formula	space group	case	functional	remark	substitution energy [eV]
SnSi$_{5}$C$_{6}$	P3m1	substitutional aluminum on the silicon site (Al$_{\mathrm{Si}}$) (site 5 of 5), 1 in 15	MACE-MPA-0 (machine-learned potential)	-	0.3
Hf$_{3}$CN$_{2}$	P2/m	substitutional hydrogen on the nitrogen site (H$_{\mathrm{N}}$) (site 1 of 3), 1 in 8	PBE	doubtful: it includes the strain energy of another functional's geometry	2.9